Calculated properties

When the band of the O-H stretch of hydrogen-bonded OH bonded to Si (the higher in wavenumber of 2 such; one mode per cell) at the reacting site after the step Hf-O-H* + AlMe3 → Hf-O-AlMe2* + CH4 (earlier: HfCl4 binds at O-H and loses Cl as HCl, then H2O replaces the grafted group's Cl with OH, releasing HCl (three times)) on α-cristobalite SiO2(101) with 4.9 single silanols per nm² (1.6 nm² cell) is calculated with PBEsol (remark: the product may have lower forms), the average bond length for the stretching mode is 0.989 Å.
When the band of the antisymmetric Si-C stretch of CH3 bonded to Si (mixed with the rock of CH3 bonded to Si; the lower in wavenumber of 2 such; one mode per cell) at the reacting site after the step N-H* + SiMe2(NMe2)2 → N-SiMe2(NMe2)* + HNMe2 on β-phase Si3N4 (0001) surface with areal densities of 6.0 NH2/nm² and 6.0 NH/nm² (A_cell = 1.5 nm²) is calculated with PBEsol (remark: the product may have lower forms), the average bond length for the stretching mode is 1.877 Å.